Simulation summary

Within transition-state theory on rev-vdW-DF2//r²SCAN+rVV10, the reaction BCl3 → BCl2* + Cl* on bare Si(100), with buckled dimers (p(2×2)) (1.18 nm² cell, gas at 10 Pa) (remark: this method missed its lab check on sticking probabilities; no saddle was found; the product can fall back, so it assumes a further step that takes 1 s) is found to have a log10 of the net rate per site in s⁻¹, ignoring competing reactions (150 °C) of 4.4, a log10 of the net rate per site in s⁻¹, ignoring competing reactions (250 °C) of 4.3, a log10 of the net rate per site in s⁻¹, ignoring competing reactions (350 °C) of 4.2 and a log10 of the net rate per site in s⁻¹, ignoring competing reactions (450 °C) of 2.4.